r²SCAN gives hexagonal Ca2Mn12As7 (P-6, hexagonal) a Bader partial charge averaged over Ca sites of 1.38 e, a Bader partial charge averaged over Mn sites of 0.60 e and a Bader partial charge averaged over As sites of -1.42 e.
r²SCAN gives monoclinic Sc6Ge2As3Te (C2/m, monoclinic) a Bader partial charge averaged over Sc sites of 1.62 e, a Bader partial charge averaged over Ge sites of -1.68 e, a Bader partial charge averaged over As sites of -1.70 e and a Bader partial charge averaged over Te sites of -1.27 e.
r²SCAN gives cubic PtIn8O8 (Fm-3m, cubic) a Bader partial charge averaged over Pt sites of -1.43 e, a Bader partial charge averaged over In sites of 1.48 e and a Bader partial charge averaged over O sites of -1.30 e.
r²SCAN gives rhombohedral Pb4CdF10 (R-3m, rhombohedral) a Bader partial charge averaged over Pb sites of 1.62 e, a Bader partial charge averaged over Cd sites of 1.53 e and a Bader partial charge averaged over F sites of -0.80 e.
r²SCAN gives cubic IrPS (P2_13, cubic) a Bader partial charge averaged over Ir sites of 0.20 e, a Bader partial charge averaged over P sites of 0.34 e and a Bader partial charge averaged over S sites of -0.53 e.
r²SCAN+U+rVV10 predicts that (H3O)Fe(AsF6)2F (Pnma) has a Bader partial charge averaged over Fe sites of 1.63 e, a Bader partial charge averaged over H sites of 0.71 e, a Bader partial charge averaged over As sites of 3.27 e, a Bader partial charge averaged over O sites of -1.23 e and a Bader partial charge averaged over F sites of -0.70 e.
r²SCAN+U predicts that orthorhombic Ba2CrF6 (Cmce, orthorhombic) has a Bader partial charge averaged over Ba sites of 1.72 e, a Bader partial charge averaged over Cr sites of 1.56 e and a Bader partial charge averaged over F sites of -0.83 e.
r²SCAN predicts that CaPdN (P42/mmc) has a Bader partial charge averaged over Ca sites of 1.47 e, a Bader partial charge averaged over Pd sites of -0.10 e and a Bader partial charge averaged over N sites of -1.37 e.
r²SCAN+U predicts that Fr2PuBr6 (Fm-3m) has a Bader partial charge averaged over Fr sites of 0.88 e, a Bader partial charge averaged over Pu sites of 2.09 e and a Bader partial charge averaged over Br sites of -0.64 e.
r²SCAN predicts that hexagonal PaPuGa6 (P-6m2, hexagonal) has a Bader partial charge averaged over Pa sites of 1.44 e, a Bader partial charge averaged over Pu sites of 1.17 e and a Bader partial charge averaged over Ga sites of -0.43 e.
r²SCAN predicts that hexagonal Ti2Fe3Sn (P6_3/mmc, hexagonal) has a Bader partial charge averaged over Ti sites of 1.22 e, a Bader partial charge averaged over Fe sites of -0.52 e and a Bader partial charge averaged over Sn sites of -0.88 e.
r²SCAN predicts that rhombohedral Nb2Ru3Ge2 (R3m, rhombohedral) has a Bader partial charge averaged over Nb sites of 1.33 e, a Bader partial charge averaged over Ru sites of -0.82 e and a Bader partial charge averaged over Ge sites of -0.11 e.
r²SCAN+U predicts that cubic Cs4BaNp3O12 (Im-3m, cubic) has a Bader partial charge averaged over Cs sites of 0.85 e, a Bader partial charge averaged over Ba sites of 1.64 e, a Bader partial charge averaged over Np sites of 2.82 e and a Bader partial charge averaged over O sites of -1.12 e.
r²SCAN gives MgPd3 (I4/mmm) a Bader partial charge averaged over Mg sites of 1.61 e and a Bader partial charge averaged over Pd sites of -0.54 e.
r²SCAN gives TlBeInF4 (P21/m) a Bader partial charge averaged over Tl sites of 0.86 e, a Bader partial charge averaged over Be sites of 1.78 e, a Bader partial charge averaged over In sites of 0.89 e and a Bader partial charge averaged over F sites of -0.88 e.
r²SCAN+U+rVV10 gives monoclinic KCuMgCl5 (C2/c, monoclinic) a Bader partial charge averaged over K sites of 0.87 e, a Bader partial charge averaged over Cu sites of 1.02 e, a Bader partial charge averaged over Mg sites of 1.74 e and a Bader partial charge averaged over Cl sites of -0.73 e.
r²SCAN predicts that orthorhombic TaV5W6 (Immm, orthorhombic) has a Bader partial charge averaged over Ta sites of 0.53 e, a Bader partial charge averaged over V sites of 0.76 e and a Bader partial charge averaged over W sites of -0.72 e.
r²SCAN gives hexagonal Mg5Au4 (P6_3/mcm, hexagonal) a Bader partial charge averaged over Mg sites of 1.58 e and a Bader partial charge averaged over Au sites of -1.98 e.
r²SCAN+rVV10 predicts that monoclinic KGdGeSe4 (P2_1, monoclinic) has a Bader partial charge averaged over K sites of 0.84 e, a Bader partial charge averaged over Gd sites of 1.88 e, a Bader partial charge averaged over Ge sites of 1.01 e and a Bader partial charge averaged over Se sites of -0.93 e.
r²SCAN predicts that trigonal Sr6RhCu (P-31c, trigonal) has a Bader partial charge averaged over Sr sites of 0.90 e, a Bader partial charge averaged over Rh sites of -3.10 e and a Bader partial charge averaged over Cu sites of -2.27 e.
r²SCAN predicts that orthorhombic Hf4CuSi3 (Pmm2, orthorhombic) has a Bader partial charge averaged over Hf sites of 1.39 e, a Bader partial charge averaged over Cu sites of -1.32 e and a Bader partial charge averaged over Si sites of -1.41 e.
r²SCAN+rVV10 predicts that orthorhombic C7H4EuO5P (Pna2_1, orthorhombic) has a Bader partial charge averaged over Eu sites of 2.26 e, a Bader partial charge averaged over H sites of 0.08 e, a Bader partial charge averaged over C sites of 0.13 e, a Bader partial charge averaged over P sites of 3.70 e and a Bader partial charge averaged over O sites of -1.43 e.
r²SCAN gives monoclinic Ba2LaTeO6 (C2/m, monoclinic) a Bader partial charge averaged over Ba sites of 1.59 e, a Bader partial charge averaged over La sites of 2.07 e, a Bader partial charge averaged over Te sites of 2.74 e and a Bader partial charge averaged over O sites of -1.33 e.
r²SCAN gives Sc3Zn7Ga2 (R-3m) a Bader partial charge averaged over Sc sites of 1.46 e, a Bader partial charge averaged over Zn sites of -0.51 e and a Bader partial charge averaged over Ga sites of -0.42 e.
r²SCAN gives orthorhombic Hf2AsPS2 (Imm2, orthorhombic) a Bader partial charge averaged over Hf sites of 2.02 e, a Bader partial charge averaged over As sites of -0.75 e, a Bader partial charge averaged over P sites of -0.99 e and a Bader partial charge averaged over S sites of -1.14 e.
r²SCAN gives orthorhombic EuMg3Ge3 (Cmcm, orthorhombic) a Bader partial charge averaged over Eu sites of 1.30 e, a Bader partial charge averaged over Mg sites of 1.53 e and a Bader partial charge averaged over Ge sites of -1.97 e.
r²SCAN gives orthorhombic La2PtCuSn4 (Amm2, orthorhombic) a Bader partial charge averaged over La sites of 1.52 e, a Bader partial charge averaged over Pt sites of -1.47 e, a Bader partial charge averaged over Cu sites of -0.47 e and a Bader partial charge averaged over Sn sites of -0.27 e.
r²SCAN+rVV10 gives hexagonal K6CrP4 (P6_3mc, hexagonal) a Bader partial charge averaged over K sites of 0.75 e, a Bader partial charge averaged over Cr sites of 0.95 e and a Bader partial charge averaged over P sites of -1.36 e.
r²SCAN predicts that tetragonal LaMn4Sn6 (I-42m, tetragonal) has a Bader partial charge averaged over La sites of 1.43 e, a Bader partial charge averaged over Mn sites of 0.21 e and a Bader partial charge averaged over Sn sites of -0.38 e.
r²SCAN gives orthorhombic Pb3(B3O7)(NO3) (Pnma, orthorhombic) a Bader partial charge averaged over Pb sites of 1.44 e, a Bader partial charge averaged over B sites of 2.43 e, a Bader partial charge averaged over N sites of 0.86 e and a Bader partial charge averaged over O sites of -1.25 e.
r²SCAN gives Hf2PdGe2 (C2/m) a Bader partial charge averaged over Hf sites of 1.47 e, a Bader partial charge averaged over Pd sites of -0.95 e and a Bader partial charge averaged over Ge sites of -1.00 e.
r²SCAN+rVV10 gives C16H14O4S (P-1) a Bader partial charge averaged over C sites of 0.19 e, a Bader partial charge averaged over H sites of 0.10 e, a Bader partial charge averaged over O sites of -1.20 e and a Bader partial charge averaged over S sites of 0.32 e.